Computed values

bond scission in adsorbed Ti(CH₃)Cl₃ yielding Ti(CH₂)Cl₃* + H* on the Si/Ti-terminated (131) plane of the C54 polymorph of TiSi₂ (Miller indices for a < b < c); optB88-vdW//rev-vdW-DF2 (remark: the same calculation in rev-vdW-DF2 missed its lab check; a lower path, on which other bonds change too, may exist; it probably has a faster way to split); activation barrier from the adsorbed reactant 1.35 eV; energy of the transition state relative to the gas-phase reactant -1.79 eV
CO release from adsorbed Ir(acac)(CO)₂, leaving Ir(acac)(CO)* and CO*, over Ir(211) at a precoverage of 7.7 NH per nm², 1.82 nm² cell, acac: acetylacetonate; optB88-vdW//rev-vdW-DF2 (remark: the same calculation in rev-vdW-DF2 missed its lab check on clean surfaces' barriers; it may split as it lands; the barrier may be far too high, as the path may not begin at the reactant's lowest pose; the surface itself rearranges; the layer rearranges into a higher form than its reference, and a lower one may exist); activation barrier from the adsorbed reactant 0.61 eV
decomposition of adsorbed SiH₂CH₃ to adsorbed CH₃ and adsorbed SiH₂ on Si/Ti-terminated Ti₅Si₃(0001); r2SCAN+rVV10//rev-vdW-DF2 (remark: the same calculation in rev-vdW-DF2 missed its lab check; run without spin, with rev-vdW-DF2's change with spin added; the program warned about an electronic state); activation barrier from the adsorbed reactant 1.60 eV
bond scission of adsorbed CH₃N(CH₃)CH₂CH(O)N(CH₃)CH₃ that gives CH₃N(CH₃)CH₂CHN(CH₃)CH₃* and O* on cobalt (0001); rev-vdW-DF2 (remark: this method missed its lab check); activation barrier from the adsorbed reactant 0.58 eV
reaction Al(C₂H₅)₃F* → Al(C₂H₅)₃* + F* on Al-terminated D023-ZrAl₃(110); rev-vdW-DF2 (remark: this method missed its lab check; further bonds break past the saddle); activation barrier from the adsorbed reactant 0.88 eV
the reaction Mo(CO)4* → Mo(CO)3* + CO* on Mo/Si-terminated tetragonal MoSi2(110); r2SCAN+rVV10//rev-vdW-DF2 (remark: the same calculation in rev-vdW-DF2 missed its lab check; a ligand is bound by another atom than usual); activation barrier from the adsorbed reactant 0.23 eV
elementary step CCHCHCHC* → CHCHC* + CHC* over Al/Cu-terminated CuAl₂(101) (θ phase); optB88-vdW//rev-vdW-DF2 (remark: the same calculation in rev-vdW-DF2 missed its lab check; the barrier may be too low, as DFT didn't follow the whole path); activation barrier from the adsorbed reactant 1.25 eV
reaction Hf(N(CH3)2)CpN* → HfCpN* + N(CH3)2* on Hf/N-terminated HfN(100); r2SCAN+rVV10//rev-vdW-DF2 (remark: the same calculation in rev-vdW-DF2 missed its lab check); activation barrier from the adsorbed reactant 1.34 eV